Calculated properties

According to HSE06 hybrid DFT, a freestanding sheet of diantimony tritelluride [R-3m, rhombohedral] (2 layers thick) has an ionization energy of 4.86 eV. At the PBE0@PBE level, the (0 1 0) facet of germanium(IV) selenide [Fdd2, orthorhombic] (9.7 Å thick layer) shows an ionization energy of 6.85 eV. According to r2SCAN+D3(BJ), a sheet of MgCl2 [Pmma] (3 layers) has an ionization energy of 7.93 eV. According to GGA-PBEsol, the (1 1 0) facet of MgZnHF3 [Cmcm, orthorhombic] (4.5 Å thick layer) has an ionization energy of 8.03 eV. According to revPBE, the (1 0 0) facet of Al5P4As [I-4, tetragonal] (8.8 Å thick layer) has an ionization energy of 5.17 eV. At the PBE0@PBE level, the (11-20) facet of α-NaFeO2-type potassium bismuth disulfide (10.2 Å thick layer) shows an ionization energy of 5.13 eV. According to PBE0@PBE, a freestanding sheet of BiSbTe3 [P2_1/m, monoclinic] (1 monolayer) has an ionization energy of 5.65 eV. According to DFT-LDA, a sheet of TiSSe [P-3m1] (3 layers) (remark: doubtful: the reference from which the result counts may be unsound) has an ionization energy of 6.11 eV. According to GGA-PBEsol, the (010) surface of Ga4P2AsSb [Cm] (4.0 Å film) has an ionization energy of 5.26 eV. According to GGA-PBEsol, the (100) surface of In3P2As [Imm2] (4.2 Å film) has an ionization energy of 5.29 eV. At the GGA-PBEsol level, the (1 1 0) facet of Sc3In2N5 [I4/mmm, tetragonal] (9.2 Å thick layer) shows an ionization energy of 4.11 eV. According to DFT-LDA, the (1 0 0) facet of InGa2Al3Sb6 [C2, monoclinic] (6.7 Å thick layer) has an ionization energy of 5.10 eV. At the r2SCAN+rVV10 level, the (110) surface of C [Fd-3m] (11.4 Å film, hydrogen-capped) shows an ionization energy of 3.10 eV. According to PW91, a (0001) film of Ba3GaN3 (about 8 Å thick (on the ordered crystal's own axes), with Al for the outermost Ga) has an ionization energy of 2.91 eV. According to PBEsol+D3(BJ), the (1 0 0) facet of SnSiO4 [P-42_1m, tetragonal] (9.1 Å thick layer) has an ionization energy of 7.32 eV. According to r2SCAN meta-GGA, the (1 0 0) facet of SiGeC2 [P-4m2, tetragonal] (7.9 Å thick hydrogen-passivated film) has an ionization energy of 4.89 eV.